tetragonal SiGe5N8 (I-4) / r2SCAN+D3(BJ) / conduction-band effective mass 0.26 m_e
monoclinic AlGaScInO6 (Cm) / WC / conduction-band effective mass 0.32 m_e
cubic barium strontium fluoride (BaSr3F8) (Pm-3m) / LDA / conduction-band effective mass 0.51 m_e
monoclinic InAl2P2As (Cm) / PBE+D3 / conduction-band effective mass 0.36 m_e
cubic yttrium thallium zinc arsenide (Y3TlZnAs4) (P-43m) / PBE / conduction-band effective mass 0.70 m_e
delta-GaSe, 2D sheet, thickness 1 layer / r2SCAN+D4 / conduction-band effective mass 0.17 m_e
HfGeSi4N8 (Pm) / PBE / conduction-band effective mass 0.71 m_e
monoclinic Mg2Na2SbP (Cm) / LAK / conduction-band effective mass 0.20 m_e